Calculated properties

Q: What does r²SCAN give for an O atom (bonded to 1 In and 2 Ga; 2.29 Å from the defect) at interstitial H (charge -1; as H on metal; nearest metals In at 1.8 Å, Ga at 1.9 Å, Ga at 2.3 Å, In at 2.6 Å and Ga at 3.7 Å) in amorphous In-Ga-Zn oxide (In:Ga:Zn = 3:2:1) (remark: such values missed their lab check; a learned potential made the glass; usually not the lowest form at this charge; includes a lasting rearrangement of the glass)?
A: The ¹⁷O quadrupole coupling C_Q (eQV_zz/h) is 4.12 MHz and the electric field gradient asymmetry parameter is 0.61.

Task: estimate the PBEsol result for aluminum arsenide (AlAs) in F-43m (under a constant hydrostatic tension of 2 GPa, in shear on (111) along [11-2], other stresses relaxed, stress and strain counted from the hydrostatic state).
Answer: τ_true(γ = 42%) 4.99 GPa

Q: What does HSE06-D3(BJ)//r2SCAN+rVV10 give for the reaction N-H* + N-Al(NH2)2* → (N)2Al(NH2)* + NH3 (condensation; following N-H* + AlMe3 → N-AlMe2* + CH4 and then N-AlMe2* + NH3 → N-AlMe(NH2)* + CH4 and then N-AlMe(NH2)* + NH3 → N-Al(NH2)2* + CH4; the grafted Al is bonded to one N and two NH2 of the surface) on β-phase Si3N4(0001) at coverages of 6.0 NH2 nm⁻² and 6.0 NH nm⁻² (1.50 nm² cell) (remark: not checked against measurements)?
A: The activation energy is 0.56 eV and the E(TS) − E(adsorbed products) is 0.11 eV.

Task: estimate the HSE06 (partly with r2SCAN force constants) + T-matrix and Boltzmann transport result for a phosphorus atom occupying an oxygen lattice site (P_O) in monoclinic HfO2 (threefold O site, charge -1, P relaxed off the site, no free-carrier scattering, 1e20 defects/cm³, averaged over directions) (remark: the same calculation in r2SCAN missed its lab check on dopants that give free carriers; the host's anharmonic force constants fit less well than usual).
Answer: lattice thermal conductivity κ_L at 300 K in the mass-only approximation for defect scattering 12.9 W/(m K)

Task: estimate the G0W0@ωB97X-D3(BJ)//ωB97X-D3(BJ) result for gaseous AlH(SH) (name: hydrido(sulfanyl)aluminium) (remark: not checked against measurements).
Answer: negative of the energy of occupied level 7 relative to vacuum, counted from the highest, degenerate levels grouped 14.6 eV, negative of the energy of occupied level 8 relative to vacuum, counted from the highest, degenerate levels grouped 14.9 eV and negative of the energy of occupied level 9 relative to vacuum, counted from the highest, degenerate levels grouped 22.3 eV

Task: estimate the ωB97M-V/SMD//B3LYP-D4 result for the first intermediate in the aqueous cleavage of the Si-O bond of Si(OH)3-OAl(OH)3⁻ (a cluster model of a silicate of Al) by F⁻ (3 further explicit waters, etchant at 1 mol/L, associative path; at this point: adduct) (remark: continuum solvation is poor at so high a charge).
Answer: Si–O(leaving group) Wiberg bond index 0.75, q_IAO(central Si) 1.88 e, intrinsic atomic orbital (IAO) charge of the departing oxygen -1.08 e and Si–F Wiberg index for the newly created bond 0.36

Task: estimate the r²SCAN result for cleavage through a sheet of Cr on Ir sites in the (111) plane of Ir in Fm-3m (3.91 Cr per nm² or 1 per 4 primitive cells of the plane, neutral cell, cut between atomic planes 2.22 Å apart, with Cr in the crystal before cleaving) (remark: r2SCAN probably overstates the clean faces' magnetism).
Answer: q_Bader(Cr) 1.14 e, minimum Cr-Ir distance 2.7 Å, local magnetic moment on Cr 2.38 μ_B and expansion perpendicular to the sheet 0.01 Å

Q: What does HSE06 give for interstitial O near the interface of SiO2 on 4H-SiC(11-20) (7.4 Å into the 4H-SiC from interface 2, bonded to 1 C + 2 Si at charge +2, bonded to 4 Si at charge -2) (remark: one site in one model)?
A: The net magnetic moment (spin only) in charge state +1 is 1 μ_B, the minimum bond length at the O atom (O–C bond), charge state +1 is 1.377 Å, the IAO charge of the O atom, charge state +1 is -0.55 e and the largest local magnetic moment by Hirshfeld analysis, on C, charge state +1 is 0.54 μ_B.

Task: estimate the PBEsol on HSE06 geometries result for a calcium interstitial defect (Ca_i) in diamond cubic Si in Fd-3m (charge 0, spin 1, about C3v symmetry, nucleus: Si with 4 Si at 2.34 to 2.36 Å, 4.56 Å from the atom with the most spin, mean of 6 alike) (remark: probably depends on the cell's size).
Answer: Voronoi spin population of the atom 0.012 electrons

Task: estimate the HSE06 on r2SCAN geometries result for a Ga atom (bonded to 4 O at 1.81 to 1.89 Å) in a-Ga2O3 (defect-free, quenched sample 7) (remark: such values missed their lab check; a learned potential made the glass).
Answer: ⁷¹Ga quadrupole coupling constant (C_Q) 21.3 MHz

Task: estimate the HSE06 on r2SCAN geometries result for an O atom (bonded to 2 Ga and 1 Zn; 2.90 Å from the defect) at an O vacancy (charge 0; the missing O was bonded to 2 Ga and 1 Zn; nearest metals Ga at 1.5 Å, Ga at 1.5 Å, Zn at 2.0 Å, Ga at 2.9 Å and Zn at 3.5 Å) in amorphous InGaZnO_x (In/Ga/Zn molar ratio 1/3/2) (remark: such values missed their lab check; a learned potential made the glass).
Answer: ¹⁷O quadrupole coupling C_Q (eQV_zz/h) 5.69 MHz

Q: What does HSE06 on r2SCAN geometries give for a Ga atom (bonded to 4 O at 1.82 to 1.86 Å) (the higher in coupling of 2 such) in amorphous GaZnO_x (Ga/Zn = 1/2) (defect-free, quenched sample 3) (remark: such values missed their lab check; a learned potential made the glass)?
A: The ⁷¹Ga quadrupole coupling constant (C_Q) is 11.3 MHz.